First-principles data

Q: What does r²SCAN with spin–orbit coupling give for orthorhombic IrLiB (space group #70) (r2SCAN structure, axes a < b < c)?
A: The ρ₀λ product along a (constant mean free path approximation) is 59.8 ×10⁻¹⁶ Ω m², the ρ₀λ product along b (constant mean free path approximation) is 46.7 ×10⁻¹⁶ Ω m², the c-axis ρ₀λ figure of merit in the constant-mean-free-path approximation is 88.0 ×10⁻¹⁶ Ω m² and the resistivity scaling figure of merit ρλ (constant-λ approximation, from orientation-averaged σ) is 60.6 ×10⁻¹⁶ Ω m².

Task: estimate the DFT-r2SCAN result for NiAs-type PbPt (remark: not checked against measurements).
Answer: ρ₀λ product along a (constant mean free path approximation) 8.67 ×10⁻¹⁶ Ω m², c-axis ρ₀λ figure of merit in the constant-mean-free-path approximation 15.7 ×10⁻¹⁶ Ω m² and product of bulk resistivity and electron mean free path, averaged over current directions, with constant mean free path 10.2 ×10⁻¹⁶ Ω m²

Q: What does r²SCAN with spin–orbit coupling give for La3Al (space group Pm-3m) (r2SCAN structure) (remark: the lattice has imaginary phonons at 295 K in one or more functionals)?
A: The ρ₀λ product (constant mean free path approximation) is 11.8 ×10⁻¹⁶ Ω m².

Q: What does LAK give for Zr2Ir (space group I4/mcm) (r2SCAN structure) (remark: the lattice has imaginary phonons at 295 K in one or more functionals)?
A: The ρ₀λ product along a (constant mean free path approximation) is 14.3 ×10⁻¹⁶ Ω m², the c-axis ρ₀λ figure of merit in the constant-mean-free-path approximation is 14.3 ×10⁻¹⁶ Ω m² and the resistivity scaling figure of merit ρλ (constant-λ approximation, from orientation-averaged σ) is 14.3 ×10⁻¹⁶ Ω m².

Q: What does DFT-r2SCAN give for rhombohedral SnP3 (space group #166) (r2SCAN structure)?
A: The ρ₀λ product along a (constant mean free path approximation) is 33.8 ×10⁻¹⁶ Ω m², the c-axis ρ₀λ figure of merit in the constant-mean-free-path approximation is 19.7 ×10⁻¹⁶ Ω m² and the resistivity scaling figure of merit ρλ (constant-λ approximation, from orientation-averaged σ) is 27.3 ×10⁻¹⁶ Ω m².

Q: What does DFT-HSE06 give for tetragonal GaCaN (space group #129) (r2SCAN structure)?
A: The ρ₀λ product along a (constant mean free path approximation) is 18.0 ×10⁻¹⁶ Ω m², the c-axis ρ₀λ figure of merit in the constant-mean-free-path approximation is 132 ×10⁻¹⁶ Ω m² and the resistivity scaling figure of merit ρλ (constant-λ approximation, from orientation-averaged σ) is 25.2 ×10⁻¹⁶ Ω m².

Q: What does DFT-PBEsol give for 4H hexagonal Ag (r2SCAN structure)?
A: The ρ₀λ product along a (constant mean free path approximation) is 8.55 ×10⁻¹⁶ Ω m², the c-axis ρ₀λ figure of merit in the constant-mean-free-path approximation is 8.90 ×10⁻¹⁶ Ω m² and the resistivity scaling figure of merit ρλ (constant-λ approximation, from orientation-averaged σ) is 8.67 ×10⁻¹⁶ Ω m².

Q: What does DFT-HSE06 give for hexagonal Cu4Hf3Ge2 (space group #189) (r2SCAN structure)?
A: The ρ₀λ product along a (constant mean free path approximation) is 28.7 ×10⁻¹⁶ Ω m², the c-axis ρ₀λ figure of merit in the constant-mean-free-path approximation is 29.9 ×10⁻¹⁶ Ω m² and the resistivity scaling figure of merit ρλ (constant-λ approximation, from orientation-averaged σ) is 29.1 ×10⁻¹⁶ Ω m².

Task: estimate the r²SCAN with spin–orbit coupling result for tetragonal Co2YSi2 (space group #139) (remark: not checked against measurements).
Answer: ρ₀λ product along a (constant mean free path approximation) 18.4 ×10⁻¹⁶ Ω m², c-axis ρ₀λ figure of merit in the constant-mean-free-path approximation 10.9 ×10⁻¹⁶ Ω m² and product of bulk resistivity and electron mean free path, averaged over current directions, with constant mean free path 14.9 ×10⁻¹⁶ Ω m²

Task: estimate the DFT-r2SCAN result for Pt3Tl2 (space group P63/mmc) (r2SCAN structure).
Answer: ρ₀λ product along a (constant mean free path approximation) 74.1 ×10⁻¹⁶ Ω m², c-axis ρ₀λ figure of merit in the constant-mean-free-path approximation 84.2 ×10⁻¹⁶ Ω m² and resistivity scaling figure of merit ρλ (constant-λ approximation, from orientation-averaged σ) 77.2 ×10⁻¹⁶ Ω m²

Task: estimate the DFT-PBEsol result for hexagonal Cu4Zr3Ge2 (space group #189) (r2SCAN structure).
Answer: ρ₀λ product along a (constant mean free path approximation) 33.7 ×10⁻¹⁶ Ω m², c-axis ρ₀λ figure of merit in the constant-mean-free-path approximation 35.5 ×10⁻¹⁶ Ω m² and resistivity scaling figure of merit ρλ (constant-λ approximation, from orientation-averaged σ) 34.3 ×10⁻¹⁶ Ω m²

Q: What does r²SCAN with spin–orbit coupling give for L21 InPd2Sc (r2SCAN structure) (remark: the lattice has imaginary phonons at 295 K in one or more functionals)?
A: The ρ₀λ product (constant mean free path approximation) is 10.0 ×10⁻¹⁶ Ω m².

Task: estimate the DFT-PBEsol result for Rh3In2S2 (space group R-3m) (r2SCAN structure).
Answer: ρ₀λ product along a (constant mean free path approximation) 20.7 ×10⁻¹⁶ Ω m², c-axis ρ₀λ figure of merit in the constant-mean-free-path approximation 18.5 ×10⁻¹⁶ Ω m² and resistivity scaling figure of merit ρλ (constant-λ approximation, from orientation-averaged σ) 19.9 ×10⁻¹⁶ Ω m²

Task: estimate the DFT-HSE06 result for orthorhombic Rh5Ca2B4 (space group #69) (r2SCAN structure, axes a < b < c).
Answer: ρ₀λ product along a (constant mean free path approximation) 20.0 ×10⁻¹⁶ Ω m², ρ₀λ product along b (constant mean free path approximation) 21.5 ×10⁻¹⁶ Ω m², c-axis ρ₀λ figure of merit in the constant-mean-free-path approximation 16.6 ×10⁻¹⁶ Ω m² and resistivity scaling figure of merit ρλ (constant-λ approximation, from orientation-averaged σ) 19.1 ×10⁻¹⁶ Ω m²

Task: estimate the DFT-r2SCAN result for B2 ScRu (space group Pm-3m) (remark: not checked against measurements).
Answer: ρ₀λ product (constant mean free path approximation) 6.52 ×10⁻¹⁶ Ω m²

Task: estimate the DFT-HSE06 result for ε-InAu3 (r2SCAN structure, axes a < c < b).
Answer: ρ₀λ product along a (constant mean free path approximation) 8.49 ×10⁻¹⁶ Ω m², ρ₀λ product along b (constant mean free path approximation) 9.29 ×10⁻¹⁶ Ω m², c-axis ρ₀λ figure of merit in the constant-mean-free-path approximation 10.7 ×10⁻¹⁶ Ω m² and resistivity scaling figure of merit ρλ (constant-λ approximation, from orientation-averaged σ) 9.40 ×10⁻¹⁶ Ω m²

Task: estimate the DFT-HSE06 result for tetragonal Co2YB2 (space group #139) (r2SCAN structure).
Answer: ρ₀λ product along a (constant mean free path approximation) 19.2 ×10⁻¹⁶ Ω m², c-axis ρ₀λ figure of merit in the constant-mean-free-path approximation 10.7 ×10⁻¹⁶ Ω m² and resistivity scaling figure of merit ρλ (constant-λ approximation, from orientation-averaged σ) 15.2 ×10⁻¹⁶ Ω m²

Task: estimate the LAK result for B2 AuZn (space group Pm-3m) (remark: not checked against measurements; the lattice has imaginary phonons at 295 K in one or more functionals).
Answer: ρ₀λ product (constant mean free path approximation) 8.30 ×10⁻¹⁶ Ω m²

Q: What does r²SCAN with spin–orbit coupling give for HP-SnPtLa (r2SCAN structure)?
A: The ρ₀λ product along a (constant mean free path approximation) is 76.5 ×10⁻¹⁶ Ω m², the c-axis ρ₀λ figure of merit in the constant-mean-free-path approximation is 26.3 ×10⁻¹⁶ Ω m² and the resistivity scaling figure of merit ρλ (constant-λ approximation, from orientation-averaged σ) is 46.7 ×10⁻¹⁶ Ω m².

Task: estimate the LAK result for fluorite-type Ga2Au (remark: not checked against measurements).
Answer: ρ₀λ product (constant mean free path approximation) 10.9 ×10⁻¹⁶ Ω m²

Q: What does DFT-r2SCAN give for hexagonal SnZnCa (space group #186) (r2SCAN structure)?
A: The ρ₀λ product along a (constant mean free path approximation) is 87.4 ×10⁻¹⁶ Ω m², the c-axis ρ₀λ figure of merit in the constant-mean-free-path approximation is 159 ×10⁻¹⁶ Ω m² and the resistivity scaling figure of merit ρλ (constant-λ approximation, from orientation-averaged σ) is 103 ×10⁻¹⁶ Ω m².

Task: estimate the DFT-HSE06 result for orthorhombic OsLa3 (space group #62) (r2SCAN structure, axes c < a < b).
Answer: ρ₀λ product along a (constant mean free path approximation) 33.7 ×10⁻¹⁶ Ω m², ρ₀λ product along b (constant mean free path approximation) 28.3 ×10⁻¹⁶ Ω m², c-axis ρ₀λ figure of merit in the constant-mean-free-path approximation 42.7 ×10⁻¹⁶ Ω m² and resistivity scaling figure of merit ρλ (constant-λ approximation, from orientation-averaged σ) 33.9 ×10⁻¹⁶ Ω m²

Task: estimate the DFT-HSE06 result for hexagonal Pt3Lu5 (space group #193) (r2SCAN structure).
Answer: ρ₀λ product along a (constant mean free path approximation) 22.9 ×10⁻¹⁶ Ω m², c-axis ρ₀λ figure of merit in the constant-mean-free-path approximation 12.3 ×10⁻¹⁶ Ω m² and resistivity scaling figure of merit ρλ (constant-λ approximation, from orientation-averaged σ) 17.7 ×10⁻¹⁶ Ω m²

Q: What does DFT-HSE06 give for C49 TiSi2 (space group Cmcm) (r2SCAN structure, axes a < c < b)?
A: The ρ₀λ product along a (constant mean free path approximation) is 19.5 ×10⁻¹⁶ Ω m², the ρ₀λ product along b (constant mean free path approximation) is 44.2 ×10⁻¹⁶ Ω m², the c-axis ρ₀λ figure of merit in the constant-mean-free-path approximation is 18.4 ×10⁻¹⁶ Ω m² and the resistivity scaling figure of merit ρλ (constant-λ approximation, from orientation-averaged σ) is 23.4 ×10⁻¹⁶ Ω m².